formula & space group & case & method & remark & result \\
\hline
orthorhombic scandium oxychloride (ScOCl) & #59 & free-standing 2D crystal, 1-layer slab & r2SCAN+rVV10 & - & computed band gap 4.8 eV \\
orthorhombic Hg$_{3}$CdS$_{2}$Te$_{2}$ & #38 & - & HSE06 & doubtful: the gap is so narrow that the bands may be inverted & mean electron mass 0.03 m_e \\
orthorhombic Pd$_{3}$Ta & #59 & (100) surface plane, film thickness 4.5 Å & rev-vdW-DF2 & doubtful: it includes the strain energy of another functional's geometry & surface energy 2.1 J/m2 \\
Mg2YSi2 & P4/mmm & neutral Mg vacancy (site 2 of 2), 30-atom cell & r2SCAN & - & mean outward shift of the defect site's first shell of neighbours -0.162 Å; largest shift of a host atom 0.324 Å \\
MoSi2O6 & C2/c & (001) surface, 9.7 Å film & SCAN+rVV10 & - & electron affinity 6.7 eV \\
WSi5C5N & P1 & close pair & r2SCAN & - & lattice constant a 6.221 Å; lattice constant b 6.277 Å; lattice constant c 6.953 Å; shortest distance between the two N atoms 2.789 Å \\
Ba4Mg2RhCu & P-6m2 & neutral Mg-on-Cu antisite, 32-atom cell & HSE06 & - & density of states within about 0.4 eV of the Fermi level 0.806 states/eV per atom \\
monoclinic NiPtTi$_{6}$Si$_{8}$ & #6 & V$_{\mathrm{Ti}}^{0}$ (site 2 of 6), calculated in a cell of 32 atoms & rev-vdW-DF2 & - & density of states within about 0.4 eV of the Fermi level 0.597 states/eV per atom \\